LaAgO2 in R-3m was studied in an optimally tuned hybrid with spin-orbit coupling, where its calculated band gap Eg equals 4.69 eV.
HfLi2N2 in P-3m1 was studied in DFT (PBE), where its average volume per atom equals 10.1 Å³/atom.
Within r2SCAN meta-GGA, CuCsCl3 in C2/c is found to have a net spin moment of 0.00 μ_B/atom.
Within DD-r2SCANH with spin-orbit coupling, YAlTe3 in R3m is found to have a calculated band gap Eg of 1.16 eV.
Rh2PtTe4 in R-3m was studied in r2SCAN+rVV10, where its volumetric mass density equals 9.33 g cm⁻³, its cohesive energy (E_coh) equals 4.26 eV atom⁻¹ and its DOS at EF equals 0.479 per eV per atom.
Within r2SCAN+U, Ca2CrVO6 in P21/c is found to have a volumetric mass density of 4.36 g cm⁻³ and a decomposition energy (negative if stable) of 40 meV/atom.
ordered AgTe0.5S1.5 in Cc was studied in r2SCAN meta-GGA, where its clamped-ion permittivity ε∞ computed with the r2SCAN functional equals 8.12.
Ca2SbN3 in C2/m was studied in HSE06 hybrid DFT, where its calculated smallest direct gap equals 2.32 eV.
Within r2SCAN+U, Co2Mg4GeO8 in I4/mmm is found to have a largest altermagnetic band splitting of 0.48 eV, an average altermagnetic spin splitting of 0.075 eV and an E(lowest non-altermagnetic order) − E(lowest altermagnetic order) of 23.5 meV per magnetic atom.
RuNa2O3 in C2/m was studied in r2SCAN+rVV10, where its net spin moment equals 0.00 μ_B/atom.
Cu2BeI4 in I-4 was studied in HSE06+D3, where its net spin moment equals 0.00 μ_B/atom.
Within r2SCAN+U, MnO2 in P42/m is found to have a largest altermagnetic band splitting of 0.19 eV, an average altermagnetic spin splitting of 0.035 eV and an E(lowest non-altermagnetic order) − E(lowest altermagnetic order) of 8.2 meV per magnetic atom.